DFT results

Q: What does r2SCAN give for orthorhombic Tm3Cu4Ge4(110) in Immm, no. 71 (remark: on (110), with the saddle 0.25 eV below the gas)?
A: The barrier to splitting gaseous NH3 in r2SCAN is 0.00 eV.